Computed values

Q: What does MACE-MPA-0 (machine-learned potential) give for orthorhombic MnGaAl [Amm2, No. 38]?
A: The bulk elastic modulus is 86 GPa.

Q: What does PBEsol give for orthorhombic ZnTa2O6 [Imm2, No. 44]?
A: The bulk elastic modulus is 185 GPa.

Task: estimate the MEAM (force field) result for tetragonal VPt7 [I4/mmm, No. 139].
Answer: bulk elastic modulus 285 GPa

Task: estimate the PET-OMat-S (machine-learned potential) result for monoclinic Pb3CdSnTe5 [Cm, No. 8].
Answer: bulk elastic modulus 38 GPa